{"compound": "HfMo2O8", "space_group": "I-4m2", "method": "r2SCAN meta-GGA", "calculated electronic band gap [eV]": 2.93}